DFT results

free-standing (001) slab of polar orthorhombic (Pca21) ZrO2 with 6 cation layers, polar axis c, with 3 H2O taken up on each face and 1 × (H⁺ taken off on the positive face and H⁺ added on the negative face) per 27 Å² cell
functional: r2SCAN+rVV10
remark: not checked against measurements
spacing between cation layers 1 and 2 (counted from the polarization's positive face): 2.536 Å
spacing between cation layers 2 and 3 (counted from the polarization's positive face): 2.529 Å
spacing between cation layers 3 and 4 (counted from the polarization's positive face): 2.538 Å
spacing between cation layers 4 and 5 (counted from the polarization's positive face): 2.545 Å
spacing between cation layers 5 and 6 (counted from the polarization's positive face): 2.521 Å

a free-standing (100) film of 2 cation layers cut from antipolar orthorhombic (Pbca) HfO2, indexed on a 10.0 × 5.2 × 5.0 Å cell, bare
functional: r2SCAN+rVV10
remark: not checked against measurements
spacing between cation layers 1 and 2 (counted from the surface, mean of both faces): 2.131 Å

free-standing (001) slab of polar orthorhombic (Pca21) Hf0.5Zr0.5O2 with 6 cation layers, polar axis c, Hf and Zr in alternate planes, at +3% biaxial strain, with 1 × (OH⁻ added on the positive face and H⁺ added on the negative face) per 28 Å² cell
functional: r2SCAN+rVV10
remark: not checked against measurements
spacing between cation layers 1 and 2 (counted from the polarization's positive face): 2.349 Å
spacing between cation layers 2 and 3 (counted from the polarization's positive face): 2.454 Å
spacing between cation layers 3 and 4 (counted from the polarization's positive face): 2.457 Å
spacing between cation layers 4 and 5 (counted from the polarization's positive face): 2.534 Å
spacing between cation layers 5 and 6 (counted from the polarization's positive face): 2.424 Å